Simulation summary

[a mean-field microkinetic model on RPBE//rev-vdW-DF2 (worse than guessing on published processes)] thermal ALD of Ni on Ni(111) from Ni(tmeda)Cl2, then O3, then H2, doses: 10 Pa for 2 s then 100 Pa for 10 s then 100 Pa for 10 s, with 5 s purges, tmeda: tetramethylethylenediamine (remark: this model missed its lab check; the model has no sink for the precursor's carbon, so any that stays limits growth; the precursor may be bound too weakly, as this method favours another spin; no growth of Ni; that may be false, as this functional puts deposition too far uphill): net Ni gain per ALD cycle at a substrate temperature of 100 °C = 0.00 atoms/nm²